Computed values

| Crystal | Space group | Case | Theory | Result |
|---|---|---|---|---|
| cubic CeO2 | - | chromium replacing cerium | r2SCAN | nearest-neighbor Cr-O distance (charge state +2) 1.67 Å; Cr displacement from the ideal lattice site, charge state +2 0.00 Å; nearest-neighbor Cr-O distance (charge state 0) 1.78 Å; Cr displacement from the ideal lattice site, charge state 0 0.69 Å |
| HfZrO4 | P-1 | chromium interstitial, alloy with an ordered atomic arrangement | DD-RSH-CAM | nearest-neighbor Cr-O distance (charge state +4) 1.78 Å; nearest-neighbor Cr-O distance (charge state +3) 1.89 Å; nearest-neighbor Cr-O distance (charge state +2) 1.94 Å; nearest-neighbor Cr-O distance (charge state +1) 1.97 Å; nearest-neighbor Cr-O distance (charge state 0) 1.97 Å; nearest-neighbor Cr-O distance (charge state -1) 1.97 Å |